Task: estimate the r2SCANh, of the electrons alone, at long wavelengths result for Ag2 Ca1 Se4 Si1 (space group I222).
Answer: double refraction 0.268 and RI 2.516

Task: estimate the r2SCANh, of the electrons alone, at long wavelengths result for Ga5 O12 Sc3 (space group Ia3̄d).
Answer: double refraction 0.000 and RI 1.991